amorphous InGaZnO4 of low density (5.24 g/cm³), Zn atom (neighbours O at 1.86, 1.87 and 2.04 Å; nearest metal Zn at 3.18 Å; 3.69 Å from the defect) at interstitial H (charge +1; as a hydroxyl; nearest metals Zn at 2.4 Å, Zn at 2.4 Å, In at 2.7 Å, In at 2.7 Å and In at 2.7 Å); r2SCAN (remark: such values missed their lab check; a learned potential made the glass); quadrupole coupling C_Q of ⁶⁷Zn 48.3 MHz; field-gradient asymmetry η 0.65
diamond cubic Si (space group Fd-3m), Ge on Si's site next to interstitial C, charge 0, atom: Ge with 4 Si at 2.41 to 2.50 Å, part of the defect; HSE06 ΔSCF on r²SCAN geometries (remark: such values missed their lab check; one k-point can split like atoms by about 0.3 eV); core-level Ge 2p binding-energy shift (relative to Ge on Si's site at charge 0) 0.09 eV